a shorted capacitor of polar (Pca21) ZrO2 (001) between N-ended HfN(111) electrodes (8 cation planes thick, rock-salt HfN strained to fit the film, abrupt single-domain model, polarization counted from cubic fluorite) was studied in r2SCAN+rVV10 (remark: not checked against measurements), where its lower principal strain of the electrode to fit the film (positive if tensile) equals -4.9 % and its higher principal strain of the electrode to fit the film (positive if tensile) equals -4.7 %.
Within harmonic transition-state theory on rev-vdW-DF2, the reaction SiCl3OH* → SiCl2OH* + Cl* on Si-terminated Mo3Si(110) precovered with 11.8 O per nm² (1.35 nm² cell) (remark: this method missed its lab check on clean surfaces' barriers; the surface itself rearranges; the layer rearranges into a lower form than its reference; the layer has a lower arrangement that the search missed) is found to have a log10 of the backward rate constant in s⁻¹ (300 °C, per site at unit coverages) of 2.3.
Within one-shot HSE06 on r2SCAN+rVV10 orbitals and geometries, an unsupported MgO(100) film (NaCl structure, Fm-3m, 7 cation layers) (dopants in the middle layers: 1 Sr for Mg in a bare 3×3 cell of 79 Å²) (remark: not checked against measurements; the k-mesh can miss a band edge) is found to have an ionisation energy (mean of both faces) of 6.25 eV, an electron affinity (mean of both faces) of 1.16 eV and a computed band gap (counting any surface states) of 5.09 eV.
An Au_Y center in rhombohedral YOF (#166) (dopant-favourable growth limit, (Δμ_Au, Δμ_Y) = (0, -8.27) eV with respect to the elements) was studied in r2SCAN with HSE06 band edges (remark: not checked against measurements), where its formation energy with Fermi level at valence band top (charge 0) equals 3.26 eV, its formation energy with Fermi level at valence band top (charge -1) equals 6.10 eV, its formation energy with Fermi level at valence band top (charge -2) equals 9.24 eV and its formation energy with Fermi level in mid gap equals 2.61 eV.
Within a mean-field microkinetic model on rev-vdW-DF2 (worse than guessing on published processes), thermal ALD of Mo on Mo(110) from Mo(C6H6)2, then HI, then H2 (doses: 10 Pa for 2 s then 100 Pa for 10 s then 100 Pa for 10 s, with 5 s purges) (remark: this model missed its lab check; the model has no sink for the precursor's carbon, so any that stays limits growth; by-products leave only because the model's crowding weakens their binding; self-limited growth, with solid MoC favoured) is found to have a net Mo growth per cycle (100 °C) of 5.0 atoms/nm².
the reaction cyclo[C(CH3)CH2CH2CHCH]* → MeCpH* + H* on Al-terminated D023-ZrAl3(110) (MeCpH: 1-methylcyclopentadiene) was studied in optB88-vdW//rev-vdW-DF2 (remark: the same calculation in rev-vdW-DF2 missed its lab check), where its activation barrier from the adsorbed reactant equals 1.26 eV.
The Si_In-O_P complex in InP (charge 0, atom: P with 1 Si at 2.28 Å and 3 In at 2.58 to 2.62 Å, 2.3 Å from the defect) was studied in HSE06 ΔSCF on r2SCAN geometries (remark: such values missed their lab check, which had only other elements; one k-point can split like atoms by about 0.3 eV), where its core-level P 2p binding-energy shift (relative to the perfect crystal) equals 0.32 eV.
Within rev-vdW-DF2, an ordered monolayer of the aminosilane C8H21NSi (O-H* + R-SiMe2(NMe2) → O-SiMe2R* + HNMe2, R = butyl) on hydroxylated (-111) surface of monoclinic HfO2, with 2.3 terminal and 2.3 bridging OH per square nanometre (areal density 2.29 nm⁻², 1-molecule supercell) is found to have a number of gauche bonds in the tails of 0 per cell, a mean number of bonds to the surface of 1 per molecule and a bond length from the molecule's Si to the surface's O of 1.66 Å.
The reaction Al* + F* + NH3(g) → Al(NH2)* + HF(g) at the added Al atom (originally bonded to 5 F) on α-AlF3(01-12) with one added AlF3 unit (1.92 nm² cell) was studied in HSE06-D3(BJ)//r2SCAN+rVV10 (remark: not checked against measurements), where its reaction energy of the ligand's uptake equals 0.24 eV.
Within DFT (r2SCAN), an In atom (bonded to 5 O; 3.41 Å from the defect) at an O vacancy holding two H (charge 0; as two H on metals; the missing O was bonded to 2 In, 1 Ga and 1 Zn; nearest metals Zn at 2.1 Å, Ga at 2.1 Å, In at 2.2 Å, In at 2.3 Å and In at 3.4 Å) in a-In–Ga–Zn–O with cation ratio In:Ga:Zn = 5:1:3 (remark: not checked against measurements; a learned potential made the glass; with the core hole its sign may differ) is found to have an initial-state In 1s binding-energy shift (relative to its element's mean in the defect-free film) of 0.23 eV and an initial-state In 1s binding-energy shift (relative to the same atom without the defect) of 0.01 eV.
The V_O-Al_La complex in hexagonal La2O3 (charge -1, spin 1/2, on the O site with 4 La at a mean 2.39 Å, about Cs symmetry, nucleus: La with 7 O at 2.36 to 2.83 Å, 3.79 Å from the atom with the most spin, mean of 2 alike) was studied in PBEsol on HSE06 geometries (remark: hardly checked against measurements for such a metal; the orbital term is left out, and may be large; the isotropic part lacks core polarization), where its isotropic ¹³⁹La hyperfine coupling a equals -2.19 MHz and its axial ¹³⁹La hyperfine coupling b (A∥ = a + 2b) equals 1.95 MHz.
Within transition-state theory on HSE06-D3(BJ)//r2SCAN+rVV10, the reaction CH3(g) + H* → CH4(g) (abstraction by a radical) at a surface N adatom on 2×2-reconstructed AlN(0001) surface with N adatoms and H coverage (1.00 nm² slab cell) (remark: r2SCAN+rVV10 missed its lab check on barriers; a higher saddle may lie on the way; an electron probably moves on adsorption; the barrier may be largely the molecule's release from another site; the surface has already gained unpaired spins) is found to have a log10 of the rate constant of crossing the barrier in s⁻¹ (from the adsorbed state, 1100 °C) of 9.2, a log10 of the rate constant of crossing the barrier in s⁻¹ (from the adsorbed state, 1350 °C) of 9.9 and a log10 of the rate constant of crossing the barrier in s⁻¹ (from the adsorbed state, 1600 °C) of 10.4.
anion-site P-doped (4.17%) layered hexagonal Al0.75Sc0.25N, constrained flat (zero pressure, one Al36Sc12P2N46 SQS) was studied in DFT (r2SCAN) (remark: not checked against measurements), where its lattice constant a equals 3.422 Å and its lattice constant c equals 4.345 Å.
Within r2SCAN+rVV10, wurtzite GaN alloyed with Zn and Hf at 16.7% and 16.7% of the cation sites, respectively ((0001)-oriented film at +2% epitaxial strain, biaxial, one Ga32Zn8Hf8N48 special quasirandom structure, uniform switching through the hexagonal layered (h-BN-type) phase) is found to have a volume per cation site (at the transition state) of 23.06 Å³, a c/a ratio (at the transition state) of 1.450 and a computed band gap (at the transition state) of 1.61 eV.
Within RPBE, S substituting for Co at the coincidence interface of Si-terminated CoSi2(111) with N-terminated wurtzite AlN(000-1) (one solute atom per 1.10 nm², matched at 9:13 surface cells, rotated by 13.9°, AlN strained by 0.7% and 0.7%) (remark: not checked against measurements; an idealized interface, with no sites tried inside the AlN; the solute relaxes over 1 Å off that site) is found to have a segregation energy from a substitutional site in bulk CoSi2 (negative if bound) (most stable site) of -0.73 eV.
The reaction Si-Si + CH3OH → Si-OCH3 + H-Si of one molecule with one Si-Si bond in a-SiC:H with 42 at.% H (modeled as Si40C44H60) (for a typical Si–Si bond of 2.38 Å, with 3 C and 1 Si neighbors on the attacked atom and 3 C and 1 Si on the leaving atom, whose other bonds make angles of 97°, 109° and 115° with this bond) was studied in r2SCAN+rVV10 (remark: the glass is a bond-switching model), where its zero-point correction to the energy of the molecule beside the bond before it reacts (relative to the free gas and the empty glass) equals 0.02 eV.
wurtzite Al0.75Sc0.25N doped with O (6.25% of anion sites), charge-compensated by cation vacancies (2.08% of cation sites) ((0001)-oriented film at -2% epitaxial strain, biaxial, one Al35Sc12N45O3 special quasirandom structure, uniform switching through the hexagonal layered (h-BN-type) phase) was studied in DFT-PBEsol, where its spontaneous polarization (half the charge switched along c) equals 122.8 μC/cm².
gaseous SeH(NiPr2)⁺ (doublet, cation of: (diisopropylamido)hydridoselenium) was studied in ωB97X-D3(BJ) (remark: the ion is at best metastable), where its zero-point energy equals 5.577 eV.
A Zn atom (bonded to 4 O; 3.70 Å from the defect) at an O vacancy holding two H (charge 0; as two H on metals; the missing O was bonded to 2 In and 1 Ga; nearest metals In at 1.8 Å, In at 2.1 Å, Ga at 2.9 Å, In at 3.2 Å and In at 3.5 Å) in a-In–Ga–Zn–O with cation ratio In:Ga:Zn = 10:1:1 was studied in HSE06 on r2SCAN geometries (remark: such values missed their lab check; a learned potential made the glass), where its quadrupole coupling C_Q of ⁶⁷Zn equals 17.5 MHz.
The Cu_i-Ca_Al complex in α-Al2O3 (charge +2, spin 1, about C1 symmetry, nucleus: Al with 6 O at 1.80 to 1.99 Å and 1 Cu at 2.27 Å, 2.27 Å from the atom with the most spin) was studied in DD-PBE0 on HSE06 geometries (remark: the isotropic part lacks core polarization), where its isotropic ²⁷Al hyperfine coupling a equals -6.23 MHz and its axial ²⁷Al hyperfine coupling b (A∥ = a + 2b) equals 0.65 MHz.
Within r2SCAN+rVV10, a surface In atom (bonded to 5 O; 1.5 Å below the adsorbate-free surface's top heavy atom) beside the adsorbed product of the step O-Sn(NMe2)3* + H2O → O-Sn(NMe2)2(OH)* + HNMe2 (earlier: Sn(NMe2)4 binds at O-H and loses NMe2 as HNMe2) on hydroxylated bixbyite In2O3(111), with 3.4 bridging OH per nm² (coverage 0.56 per nm²) (remark: the product may have lower forms) is found to have a shortest bond length In-O of 2.09 Å and a longest bond length In-O of 2.28 Å.
an O vacancy near the interface of SiO2 on the polar faces of Al0.25Ga0.75N (1.4 Å into the amorphous SiO2 from interface 1, the metal face, (0001), of Al0.25Ga0.75N against SiO2, at a site bonded to 1 Ga + 2 Si) was studied in hybrid DFT (HSE06) (remark: one site in one model; includes a wider rearrangement of the stack; not converged with the cell's size; this method missed its lab check), where its transition level above valence band of amorphous SiO2 (0/-2) equals 4.35 eV and its transition level below conduction band of amorphous SiO2 (0/-2) equals 3.12 eV.
Within DFT (r2SCAN), the (100) surface of CoSi (#198) (B20 structure, 17.5 Å slab, relaxed in the 1×1 cell, cut between atomic planes 1.28 Å apart, with Co and Si outermost on both sides, for the Si atom 0.60 Å below the outermost atom) (remark: r2SCAN probably overstates the clean faces' magnetism) is found to have an outward displacement from the bulk site of 0.21 Å, a lateral displacement from the bulk site of 0.07 Å, a Bader charge of 0.46 e, a shortest Si-Co distance of 2.264 Å and an atomic magnetic moment of 0.01 μB.
An In atom (bonded to 5 O; to 6 O without the defect; 2.42 Å from the defect) at an O vacancy (charge +2; the missing O was bonded to 2 In and 2 Zn; nearest metals Zn at 2.3 Å, Zn at 2.4 Å, In at 2.4 Å, In at 2.7 Å and Zn at 2.9 Å) in amorphous InZnO_x (In/Zn = 1/5) was studied in DFT (r2SCAN) (remark: such values missed their lab check, which had only other elements; a learned potential made the glass), where its quadrupole coupling C_Q of ¹¹⁵In equals 176 MHz and its field-gradient asymmetry η equals 0.46.
Within r2SCAN on r2SCAN+rVV10 geometries, a free-standing (101) film of 5 cation layers cut from tetragonal (P42/nmc) Hf0.5Zr0.5O2 (indexed on a 3.6 × 3.6 × 5.2 Å cell, Hf and Zr in alternate planes, bare) (remark: not checked against measurements; it may have no barrier to the lower form; only metastable) is found to have a surface energy (mean of both faces) of 1.28 J/m2, an energy relative to the bulk monoclinic (P21/c) phase of 473.2 meV per cation and a magnitude of the difference between its faces' vacuum levels of 0.02 eV.
Within DFT (r2SCAN), V_Ge near the GeO2/Ge(001) interface (d = 8.4 Å into Ge from interface 2, 4 bonded Ge neighbours) (remark: one site in one model; not converged with the cell's size; the same calculation in HSE06 missed its lab check) is found to have an effective correlation energy U (charge 0) of 0.32 eV, an effective correlation energy U (charge -1) of 0.14 eV, an effective correlation energy U (charge -2) of 0.48 eV and an effective correlation energy U (charge -3) of 0.24 eV.
One He atom in non-crystalline Y2O3 was studied in transition-state theory on r2SCAN+rVV10 (remark: not checked against measurements; a learned potential made the glass; uncertain by an order of magnitude or more; a real film may be far more permeable; in some cells counted from a lower form of the glass), where its log10 of the permeability in mol/(m s Pa) (dilute gas, 25 °C, median over 5 cells) equals -38.2, its log10 of the permeability in mol/(m s Pa) (dilute gas, 200 °C, median over 5 cells) equals -29.1 and its log10 of the permeability in mol/(m s Pa) (dilute gas, 400 °C, median over 5 cells) equals -24.5.
The reaction W-O + NH3 → W-NH2 + H-O of one molecule with one W-O bond in non-crystalline WO3 (reacted configuration for one typical 1.93 Å bond, starting first shell of attacked W: 6 O, of departing O: 2 W, starting angle at O 109°) was studied in r2SCAN+rVV10 (remark: a learned potential made the glass; its cells are open ones, with large voids; the attacked bond doesn't fully break), where its Bader charge of the attacked W equals 3.02 e, its Bader charge of the leaving O equals -1.22 e, its Bader charge of the molecule's N equals -1.20 e and its Bader charge of the transferred H equals 0.70 e.
A C atom (in C5MoO5; bonded to O and Mo; one of 3 alike) of reacted Mo(CO)6 (split into C5MoO5 (on N and Si) and CO (on N and Si)) on clean (0001) surface of β-Si3N4 (coverage 0.67 × 10¹⁴ cm⁻²) was studied in r2SCAN ΔSCF on r2SCAN+rVV10 geometries (remark: its lab check passed, but had no case like this; the surface is metastable, as it has a lower form; other products may be lower), where its core-level C 1s binding energy (from the vacuum level of the adsorbate-free surface, calibrated to one measured line) equals 292.04 eV.
Within RPBE//rev-vdW-DF2, the dissociation of adsorbed CHCCHCCHO into adsorbed CHCCHCCO and H on Rh(100) is found to have an activation barrier from the adsorbed reactant of 0.60 eV.
One HF molecule in amorphous GeS2 (at one cell's lowest site, centred 3.04 Å from the nearest atom of the undisturbed glass, closest contacts H to S 2.14 Å and F to S 3.04 Å) was studied in rev-vdW-DF2 on r2SCAN+rVV10 geometries (remark: not checked against measurements; a learned potential made the glass), where its solution energy (from the free gas, negative if bound) equals -0.43 eV.
Within DFT-PBEsol, Ti5Si3 (P63/mcm) (Mn5Si3-type structure, in shear on (01-10) along [2-1-10], other stresses relaxed) (remark: the same calculation in r2SCAN missed its lab check) is found to have an ideal shear strength (first peak of the true stress) of 21.6 GPa.